Calculated properties

formula, space group, case, functional, remark, result
CaP2Pd2, "P2/m, No. 10", "neutral vacant Ca site (VCa), 30-atom cell", MS1, -, "near-Fermi-level density of states (DOS, window half-width ≈ 0.4 eV) 0.364 states/eV per atom"
Cu3Au-type Pt3V, -, "substitutional Sc impurity at the Pt site (Sc_{Pt}), 1 in 24", PBEsol, -, "near-Fermi-level density of states (DOS, window half-width ≈ 0.4 eV) 0.994 states/eV per atom; spin polarization around the Fermi energy 65.92 %; cell spin magnetic moment 12.35 Bohr magnetons; maximum spin magnetic moment on a single atom 1.546 Bohr magnetons"
AlGa8Pd6, "R-3, No. 148", -, r2SCAN, -, "near-Fermi-level density of states (DOS, window half-width ≈ 0.4 eV) 0.234 states/eV per atom"
GeIn4La3, "I4/mcm, No. 140", "neutral vacant In site (VIn), 32-atom cell", optPBE-vdW, -, "near-Fermi-level density of states (DOS, window half-width ≈ 0.4 eV) 0.705 states/eV per atom"
Y2Pd3ZnSi4, P-4m2, "Co substituting for Pd (4-fold site), 1 in 12", r2SCAN, -, "near-Fermi-level density of states (DOS, window half-width ≈ 0.4 eV) 0.339 states/eV per atom"
tantalum nitride, "P-62m, No. 189", "substitutional Na impurity at the Ta site (NaTa) (6-fold site), 1 in 18", r2SCAN, -, "near-Fermi-level density of states (DOS, window half-width ≈ 0.4 eV) 0.166 states/eV per atom"
ZrTaSe2Te2, P-3m1, "Nb substituting for Ta, 14.3% Nb", r2SCAN, "doubtful: the cells may differ in a second way, such as a distortion that only some of them made, so their differences needn't come from the stated change", "near-Fermi-level density of states (DOS, window half-width ≈ 0.4 eV) 0.381 states/eV per atom"
PdPt2Ti2, "P4/mbm, No. 127", "neutral interstitial H (H_{i}), 30-atom cell", r2SCAN, -, "near-Fermi-level density of states (DOS, window half-width ≈ 0.4 eV) 0.635 states/eV per atom"
AlCo2Si2, "P-3m1, No. 164", "substitutional As impurity at the Co site (AsCo), 1 in 12", TM, -, "near-Fermi-level density of states (DOS, window half-width ≈ 0.4 eV) 0.288 states/eV per atom"
IrMo3, "Pm-3n, No. 223", "substitutional Ta impurity at the Mo site (TaMo), 8.33% Ta", r2SCAN, -, "near-Fermi-level density of states (DOS, window half-width ≈ 0.4 eV) 1.026 states/eV per atom"
La2Pt4NiGa3, C222, "Pb substituting for Ga (5-fold site), 1 in 9", PBEsol, -, "near-Fermi-level density of states (DOS, window half-width ≈ 0.4 eV) 0.595 states/eV per atom"
AlHf3InTi3, "Pmm2, No. 25", -, PBEsol, -, "near-Fermi-level density of states (DOS, window half-width ≈ 0.4 eV) 1.007 states/eV per atom; mixing energy relative to Hf3Ti3Al2 and Hf3Ti3In2 in the Pmm2 structure 10.91 meV/atom"
GeNb6Pt, "Pm-3, No. 200", "neutral Nb-on-Pt antisite defect (NbPt), 32-atom cell", PBEsol, -, "near-Fermi-level density of states (DOS, window half-width ≈ 0.4 eV) 1.046 states/eV per atom"
CGe10Si5, "P1, No. 1", "neutral vacant Si site (VSi) (site 1 of 5), 32-atom cell", PBEsol, doubtful: it relaxed to a cell whose proportions differ from the given one's by over 8%, "near-Fermi-level density of states (DOS, window half-width ≈ 0.4 eV) 0.144 states/eV per atom"
Cu2Ge4TaTi, "P4mm, No. 99", "neutral vacant Ge site (VGe) (next to 4 Ge, 2 Ta and 2 Ti), 32-atom cell", mBEEF, -, "near-Fermi-level density of states (DOS, window half-width ≈ 0.4 eV) 0.344 states/eV per atom"
2H-niobium diselenide, -, "substitutional S impurity at the Se site (SSe), 1 in 16", r2SCAN, "doubtful: the cells may differ in a second way, such as a distortion that only some of them made, so their differences needn't come from the stated change", "near-Fermi-level density of states (DOS, window half-width ≈ 0.4 eV) 0.647 states/eV per atom"